DFT results

formula	space group	method	result
Mg$_3$SrGeN$_4$	Cm, monoclinic	AFQMC on cohesion (with the RPA's size correction)	atomisation energy per atom calculated with AFQMC 4.15 eV/atom; correlation fraction of the cohesive energy (E$_{coh}$^corr/E$_{coh}$) 46 %
Y3Ni3Ga8	Cm	PBEsol	V/N 17 Å³ per atom
K$_2$S$_2$O$_6$ (potassium dithionate)	P321, trigonal	diffusion Monte Carlo on cohesion (with LDA's fixed nodes, against r2SCAN)	DMC correction to the cohesive energy -0.09 eV/atom
SrGeTeO$_6$	P312, trigonal	r2SCAN	bulk modulus B$_0$ 112 GPa